Computed values

| compound | symmetry | system | functional | remark | net magnetic moment [μB per atom] | expt. |
|---|---|---|---|---|---|---|
| Sr2CoPd3Zn4 | P-4m2 | - | MS-PBEl | - | 0.16 | - |
| TiCu3 | Pm-3m | on the lattice of TiPd3 | HISS | - | 0.65 | - |
| ScMnGe | Pnma | - | MVS | - | 0.00 | - |
| full-Heusler ZrCo2Ga | Fm-3m | +2% biaxial strain in the (001) plane, other dimensions held | PBEsol+SOC | - | 0.25 | - |
| CaMnSb2 | P4/nmm | +3% biaxial strain in the (001) plane, other dimensions held | DFT-PBEsol | - | 0.00 | - |
| FeIr4In3 | P4/mmm | -1.2% biaxial strain in the (001) plane | DFT (LDA) | - | 0.48 | - |
| Mn2SnSe4 | I-42m | on the lattice of Mn2GeSe4 | DD-r²SCANH | - | 0.00 | - |
| K3CrO8 | I-42m | - | hybrid DFT (HSE06) | - | 0.08 | - |
| TiCo4Cu | F-43m | - | DFT (r2SCAN) | doubtful | 0.93 | - |
| Fe2Co2Cu5Au3 | Cm | -0.5% biaxial strain in the (001) plane | HSE12s | - | 0.94 | - |
| Pt5Ni3 | I-4m2 | - | r²SCAN-L | - | 0.43 | - |
| CoRhAl | F-43m | - | SOGGA | - | 0.67 | - |
| ReCo3 | P63/mmc | - | hybrid DFT (HSE06) | - | 1.45 | - |
| MnGe3Te4 | R-3m | - | hybrid DFT (HSE06) | - | 0.62 | - |
| TaWV2S8 | Pmm2 | spins alternating (010) planes | rev-vdW-DF2 | - | 0.10 | - |
| U2BiN2 | I4/mmm | +1.6% biaxial strain in the (001) plane | DFT (LDA) | - | 0.60 | - |
| Fe7Ni2 | P-3m1 | +3.6% biaxial strain in the (0001) plane | rVV10 | - | 2.19 | - |
| AuCoCl3 | Cmc21 | - | rev-vdW-DF2 | - | 0.60 | - |
| CoNi3Se4 | P-43m | -0.5% biaxial strain in the (110) plane | DFT-PBEsol | - | 0.17 | - |
| UBi | Pm-3m | - | PBEsol+SOC | - | 1.34 | - |
| ordered Fe3Al0.5Ga0.5Si2 | P6/mmm | - | r²SCAN+rVV10 | - | 0.80 | - |
| Mn3Ge | Pm-3m | +3% uniaxial strain along [001] | DFT (LDA) | - | 1.19 | unstrained Mn3Ge (D0_22, I4/mmm): saturation moment per atom 0.23 μB (298 K, composition Mn3.4Ge) |
| Fe2CoNi8 | C2/m | - | DFT-PBEsol | - | 1.06 | - |
| Mn3CoPt4 | C2/m | - | DFT-PBEsol | not the ground state | 1.66 | - |
| Mn2CrB6 | P6/mmm | - | MS-PBEl | - | 0.61 | - |
| LaMnAl6 | P4/mmm | spins alternating (001) planes | hybrid DFT (HSE06) | - | 0.00 | - |
| OsSe2Br12 | C2/m | - | hybrid DFT (HSE06) | - | 0.13 | - |
| MnAuAg | I4mm | - | rSCAN | - | 1.38 | - |
| Na3NpO4 | Fmmm | - | DFT (r2SCAN) | - | 0.25 | - |
| Mg2Ti3GaO8 | R-3m | - | DFT-PBEsol | - | 0.15 | - |
| MgV2S4 | Fd-3m | spins up-up-down-down | SCAN+rVV10 | - | 0.00 | - |
| B2 TiAu | Pm-3m | - | r²SCAN+SOC | doubtful | 0.54 | - |